ordered Sn0.3125Ge0.3125Si0.375 (Cm, No. 8) by r²SCAN => calculated HOMO-LUMO gap 0.000 eV
CsNa2Bi (R-3m), neutral Bi vacancy, 32-atom cell by r²SCAN => calculated HOMO-LUMO gap 0.000 eV
HgZn3SeTe3 (P3m1, No. 156), I atom occupying a Te lattice site (next to 1 Hg and 3 Zn), 1 out of 12 by GGA-PBEsol => calculated HOMO-LUMO gap 0.000 eV
hafnium titanium nickel silicide (HfTiNi2Si2) (R3m, No. 160), neutral vacancy on the Si sublattice (4-fold site), 24 atoms/cell by HISS => calculated HOMO-LUMO gap 0.090 eV
CdHgSSe (Cm), As substituting for S (site 1 of 4), 1 in 8 by r²SCAN => calculated HOMO-LUMO gap 0.000 eV
ordered InP0.5As0.5 (Pm, No. 6), neutral antisite In on the P sublattice (site 2 of 3), 24 atoms/cell by r2SCAN+rVV10 => calculated HOMO-LUMO gap 0.000 eV
copper mercury tin telluride (Cu2HgSnTe4) (I-42m, No. 121), B atom occupying a Cu lattice site, 1 out of 8 by GGA-PBEsol => calculated HOMO-LUMO gap 0.000 eV
Sc3BPb (R-3m), As substituting for Pb, 1 in 7 by HSE => calculated HOMO-LUMO gap 0.000 eV
indium gallium antimonide (In5GaSb6) (P1, No. 1), neutral antisite Ga on the Sb sublattice (site 1 of 3), 36 atoms/cell by r²SCAN => calculated HOMO-LUMO gap 0.000 eV
Pb3CdSeTe3 (Pmmm), neutral Pb-on-Te antisite (site 1 of 2), 32-atom cell by HSE (remark: doubtful: the moment doesn't fit the electron count, so bands are partly filled on this k-mesh) => calculated HOMO-LUMO gap 0.000 eV, total spin moment ms of the cell 1 Bohr magnetons, maximum site-projected spin moment 0.200 Bohr magnetons
Ge5Si7 (Pm, No. 6), neutral vacancy on the Si sublattice (site 6 of 7), 24 atoms/cell by HSE => calculated HOMO-LUMO gap 0.000 eV
ordered GeS0.5Se0.5 (P3m1, No. 156), neutral vacancy on the Ge sublattice (site 5 of 6), 48 atoms/cell by LDA => calculated HOMO-LUMO gap 0.000 eV
SbSBr (C2/m, No. 12), neutral antisite Sb on the S sublattice, 36 atoms/cell by revPBE0 => calculated HOMO-LUMO gap 1.169 eV, total spin moment ms of the cell 1 Bohr magnetons, maximum site-projected spin moment 0.232 Bohr magnetons
Hf2TiGeO8 (P2, No. 3), neutral vacancy on the Hf sublattice (site 2 of 2), 36 atoms/cell by HSE (remark: doubtful: two programs disagree under PBEsol) => calculated HOMO-LUMO gap 2.156 eV, total spin moment ms of the cell 4 Bohr magnetons
In2Ga5P3Sb4 (P1, No. 1), Zn atom occupying a Ga lattice site (site 3 of 5), 1 out of 15 by r²SCAN => calculated HOMO-LUMO gap 0.000 eV
rock-salt CdS, Sb atom occupying a Cd lattice site, 12.5% Sb-doped by BLYP => calculated HOMO-LUMO gap 0.000 eV